Within r²SCAN, NiAl4Sn in P4/mmm is found to have a density of states within about 0.2 eV of the Fermi level of 0.297 states/eV per atom.
Within HSE, TaB2 in Pmmn is found to have a density of states within about 0.2 eV of the Fermi level of 0.349 states/eV per atom.
monoclinic barium lanthanum zirconium oxide Ba<sub>2</sub>LaZrO<sub>6</sub> in No. 12 (12 GPa) was studied in optB88-vdW, where its density of states within about 0.2 eV of the Fermi level equals 0.791 states/eV per atom.
Within LDA, CdSnPAs in R3m is found to have a density of states within about 0.2 eV of the Fermi level of 0.114 states/eV per atom.
hexagonal lanthanum nickel iodide La<sub>2</sub>Ni<sub>2</sub>I in No. 187 was studied in LDA, where its density of states within about 0.2 eV of the Fermi level equals 0.972 states/eV per atom.
VWAuPt in Pmmm was studied in HSE12s, where its density of states within about 0.2 eV of the Fermi level equals 0.648 states/eV per atom and its mean Fermi velocity equals 3.906 10⁵ m/s.
Within r²SCAN, cubic intermetallic Ni<sub>3</sub>AuIn<sub>4</sub> in No. 229 is found to have a density of states within about 0.2 eV of the Fermi level of 0.361 states/eV per atom.
Within r2SCAN+SOC, ScV2Ga4 in I4/mmm is found to have a density of states within about 0.2 eV of the Fermi level of 0.461 states/eV per atom.
Within v2-sregTM, trigonal intermetallic AuPbBi in No. 156 is found to have a density of states within about 0.2 eV of the Fermi level of 0.470 states/eV per atom and a mean Fermi velocity of 9.685 10⁵ m/s.
Within rSCAN, A15 V<sub>3</sub>Ge is found to have a density of states within about 0.2 eV of the Fermi level of 1.435 states/eV per atom.
Within TM, tetragonal intermetallic AuCu<sub>3</sub>Zn<sub>4</sub> in No. 123 ([100]–[001] shear strain: +4.5%) is found to have a density of states within about 0.2 eV of the Fermi level of 0.258 states/eV per atom.
cubic lithium nickel antimonide LiNi<sub>2</sub>Sb in No. 225 was studied in r²SCAN, where its density of states within about 0.2 eV of the Fermi level equals 0.538 states/eV per atom and its mean Fermi velocity equals 5.817 10⁵ m/s.
Within HSE, tetragonal strontium iridium aluminum silicide SrIrAl<sub>4</sub>Si<sub>2</sub> in No. 123 (with the lattice vectors of CaIrAl<sub>4</sub>Si<sub>2</sub>) is found to have a density of states within about 0.2 eV of the Fermi level of 0.157 states/eV per atom.
Within HSE, hexagonal intermetallic ScPdGa in No. 187 is found to have a density of states within about 0.2 eV of the Fermi level of 0.427 states/eV per atom and a mean Fermi velocity of 5.821 10⁵ m/s.
Within HSE, LaAgSb in P63/mmc is found to have a density of states within about 0.2 eV of the Fermi level of 0.536 states/eV per atom.
Within PBEsol+U+SOC, trigonal lead chromium oxide PbCr<sub>2</sub>O<sub>6</sub> in No. 162 is found to have a density of states within about 0.2 eV of the Fermi level of 0.481 states/eV per atom, a largest spin moment on one atom of 1.858 μB and a largest orbital moment on one atom, in size of 0.037 μB.
In3Ga2P3Bi2 in R3m (on the lattice of In3Ga2P3Sb2) was studied in r²SCAN, where its density of states within about 0.2 eV of the Fermi level equals 0.089 states/eV per atom.
Within TPSS, cubic intermetallic InGa in No. 227 is found to have a density of states within about 0.2 eV of the Fermi level of 0.457 states/eV per atom.
Within HSE, tetragonal intermetallic LaNiBi<sub>2</sub> in No. 129 (with the lattice vectors of LaPdBi<sub>2</sub>) is found to have a density of states within about 0.2 eV of the Fermi level of 0.472 states/eV per atom.
Within rVV10+U, cubic intermetallic GdFe<sub>2</sub> in No. 227 (remark: not the ground state) is found to have a density of states within about 0.2 eV of the Fermi level of 1.270 states/eV per atom, a spin polarisation near the Fermi level of -21.75 % and a largest spin moment on one atom of 6.861 μB.
trigonal Pt<sub>2</sub>SiGe<sub>3</sub> in No. 156 was studied in optB88-vdW, where its density of states within about 0.2 eV of the Fermi level equals 0.418 states/eV per atom.
rhombohedral intermetallic Zr<sub>2</sub>ZnGa<sub>3</sub> in No. 166 was studied in GGA-PBEsol, where its density of states within about 0.2 eV of the Fermi level equals 0.515 states/eV per atom, its shear modulus (Hill average) equals 88.75 GPa, its Young's modulus (Hill average) equals 215.4 GPa, its elastic constant C11 equals 241.0 GPa, its elastic constant C12 equals 64.58 GPa and its elastic constant C13 equals 65.77 GPa.
W2AuPd3 in Pmm2 (+2.4% uniaxial strain along [001]) was studied in r²SCAN, where its density of states within about 0.2 eV of the Fermi level equals 0.514 states/eV per atom, its energy relative to the unstrained cell equals 7.790 meV/atom and its uniaxial stress, positive in tension equals 6.573 GPa.
Within LDA, cubic barium strontium niobium oxide BaSrNb<sub>2</sub>O<sub>6</sub> in No. 225 (7.5 GPa) is found to have a density of states within about 0.2 eV of the Fermi level of 0.213 states/eV per atom.